First-principles data

| formula | symmetry | system | theory | remark | result |
|---|---|---|---|---|---|
| MnHfSb2O8 | Cmmm | at 300 K | r2SCAN+U | - | frequency below which heat is carried in 100 nm grains (50%) 109 cm-1; frequency below which heat is carried in 100 nm grains (90%) 277 cm-1 |
| BiHP4O12 | #2 | - | DFT-r2SCAN | without LO-TO splitting | top optical phonon 3320 cm⁻¹ |